DFT results

[ωB97M-V//r2SCAN+rVV10] H-covered Si(111), reaction SiH4(g) + H* → SiH3* + H2(g) (exchange with a surface group; the molecule's Si atom gives one of its own H atoms to the leaving group, and takes the surface's) at a surface Si atom, 1.15 nm² cell (remark: not checked against measurements): Ea from the adsorbed state = 2.52 eV, ΔETS with reactants at infinite separation as reference = 2.34 eV, ΔE‡_rev (adsorbed products) = 2.51 eV, overall energy barrier including desorption (largest rise from any state to a later one) = 2.52 eV